DFT results

## Mg4SiGeO8 (P3m1)
DFT-LDA results
remark: doubtful: it includes the strain energy of another functional's geometry
E_mix (ref. Mg2SiO4 and Mg2GeO4, both P-3m1): 1.563 meV atom⁻¹